Simulation summary

Task: estimate the r²SCAN result for Hf$_{2}$SnSiO$_{8}$ [I$\bar{4}$m2] (ε$_{biax}$ = +3% in the (100) plane) (remark: without LO-TO splitting).
Answer: ω$_{max}$(Γ) 903 cm-1

Task: estimate the optB88-vdW result for ordered In$_{0.5}$Al$_{0.5}$As [P$\bar{3}$m1] (remark: without LO-TO splitting).
Answer: ω$_{max}$(Γ) 213 cm-1

Task: estimate the PBEsol result for WN [P6$_{3}$mc] (ε$_{biax}$ = -1.2% in the (0001) plane) (remark: without LO-TO splitting).
Answer: ω$_{max}$(Γ) 737 cm-1

Q: What does PET-MAD-S 1.6+D3(BJ) (machine-learned potential) give for GaB$_{5}$N$_{3}$Sb$_{3}$ [C2] (remark: without LO-TO splitting)?
A: The ω$_{max}$(Γ) is 1335 cm-1.

Task: estimate the MACE-MPA-0 (machine-learned potential) result for Cu$_{2}$ZnSiO$_{4}$ [P$\bar{3}$m1] (remark: without LO-TO splitting).
Answer: ω$_{max}$(Γ) 665 cm-1

Task: estimate the PET-MAD-S 1.6 (machine-learned potential) result for AlGa$_{2}$SbAs$_{2}$ [P3m1] (remark: without LO-TO splitting).
Answer: ω$_{max}$(Γ) 335 cm-1

Task: estimate the vdW-DF result for Ga2NP [P3m1] (remark: without LO-TO splitting).
Answer: ω$_{max}$(Γ) 517 cm-1

Q: What does MACE-MPA-0 (machine-learned potential) give for Ag$_{2}$PbTe$_{3}$ [Cc] (remark: without LO-TO splitting)?
A: The ω$_{max}$(Γ) is 135 cm-1.